Computed values

Formula & System & Functional & Remark & Result \\
\hline
adsorbed SiH$_2$Br$_2$ on ZrSi$_2$(021) (axes c < a < b) with Si termination & - & r2SCAN+rVV10//rev-vdW-DF2 & the same calculation in rev-vdW-DF2 missed its lab check & adsorption energy, with more negative values meaning stronger binding -0.52 eV; E$_f$ [HBr(g)/SiH$_4$(g)/H$_2$(g) reference] -2.12 eV \\
SiH$_2$Cl$_2$* on Mo$_3$Si(110) (Si-terminated) with 7.4 Br per nm² pre-adsorbed & 1.35 nm² surface supercell & rev-vdW-DF2 & this method missed its lab check on clean surfaces & adsorption energy, with more negative values meaning stronger binding -0.30 eV \\
adsorbed CH$_4$ on a bare β-Si$_3$N$_4$ (10$\bar{1}$0) surface & coverage 0.76 × 10¹⁴ cm⁻², molecular state & r2SCAN+rVV10 & not checked against measurements & E$_{ad}$ (negative values indicate attraction to the surface) -0.26 eV \\
iPrOH adsorbed on fluorinated monoclinic HfO2(001), with 7.6 bridging F per nm² & coverage 0.95 × 10¹⁴ cm⁻², molecular state & HSE06-D3//r2SCAN+rVV10 & not checked against measurements; one of several forms of this termination; the surface is metastable, as it has a lower form & E$_{ad}$ (negative values indicate attraction to the surface) -1.59 eV \\